HSE06 gives F on O's site in Ca2ZnO3 (space group Cmc21) (site 4a at 0 0.37 0.05) an E(−/+) - E_VBM of 3.81 eV and an E_CBM - E(−/+) of 0.26 eV.

HSE06 gives the bromine vacancy in barium hydroxybromide (Ba(OH)Br) (space group Pnma, no. 62) an E(0/+) - E_VBM of 4.62 eV, an E_CBM - E(0/+) of 1.13 eV, an E(−/0) - E_VBM of 5.39 eV and an E_CBM - E(−/0) of 0.36 eV.